First-principles data

- CoAgK2H6 (P-3m1), (11-20) surface, 8.4 Å film: DFT-PBEsol electron affinity 2.5 eV
- Tl2Li3Br5 (C2/m), neutral Br-site vacancy (site 3 of 3), 30-atom cell, from the pure elements: DFT-PBEsol formation energy 3.3 eV
- ordered Hf0.5Zr0.5STe (C2/m), ultrathin sheet, 3 layers: r2SCAN+D3(BJ) work function 5.1 eV
- NiPdF6 (R-3), (11-20) surface, 9.8 Å film: r2SCAN+rVV10 ionization potential 8.6 eV
- AlGaBaTe4 (P4/nbm), (100) surface, 16.8 Å film: r2SCAN+D4 (remark: doubtful: it includes the strain energy of another functional's geometry) surface energy 0.3 J/m2
- PdCu7Sr8 (P-6m2), far pair: DFT-HSE06 (remark: doubtful: it includes the strain energy of another functional's geometry) interaction energy of the pair (negative for attraction) 0.086 eV
- SnV2 (I4/mmm), (110) surface, 4.6 Å film: DFT-PBEsol theoretical band gap 0.0 eV
- YSc2Rh3 (P4/mmm), neutral Sc-on-Y antisite, 24-atom cell: r2SCAN+SOC density of states within about 0.4 eV of the Fermi level 0.413 states/eV per atom